First-principles data

Within r²SCAN on r²SCAN+rVV10 geometries, a C atom (bonded to 3 H and C; 3.1 Å above the adsorbate-free surface's top heavy atom) of intact adsorbed Ru(EtCp)2 on clean α-Al₂O₃(0001) (adsorbed at an areal density of 0.73/nm²) is found to have a Bader charge of C (ground state) of 0.02 e, a Bader charge of C (with the core hole, counting its charge) of -1.09 e and an adsorbate's gain of Bader electrons with the core hole (which overstates the charge transfer) of 0.08.
Within r²SCAN on r²SCAN+rVV10 geometries, a C atom (in C14H17Ru; bonded to 2 C and Ru, and to Ru of the surface) of reacted Ru(EtCp)2 (split into C14H17Ru (on Al and Ru) and H (on Ru)) on clean (110)-oriented RuAl surface (adsorbed at an areal density of 1.00/nm²) (remark: other products may be lower) is found to have a Bader charge of C (ground state) of -0.28 e, a Bader charge of C (with the core hole, counting its charge) of -1.14 e and an adsorbate's gain of Bader electrons with the core hole (which overstates the charge transfer) of 0.89.
Within r²SCAN on r²SCAN+rVV10 geometries, a C atom (in C2H6In; bonded to 3 H and In) of the adsorbed product of the step InMe3 → InMe2* + Me* on pristine Mo(110) (adsorbed at an areal density of 0.89/nm²) (remark: the product may have lower forms) is found to have a Bader charge of C (ground state) of -0.32 e.
Within r²SCAN on r²SCAN+rVV10 geometries, a C atom (in C2H6In; bonded to 3 H and In; one of 2 alike) of reacted InMe3 (split into C2H6In (on As) and CH3 (on Ga)) on clean (110)-oriented GaAs surface (adsorbed at an areal density of 0.74/nm²) (remark: other products may be lower) is found to have a Bader charge of C (ground state) of -0.44 e, a Bader charge of C (with the core hole, counting its charge) of -1.22 e and an adsorbate's gain of Bader electrons with the core hole (which overstates the charge transfer) of 0.28.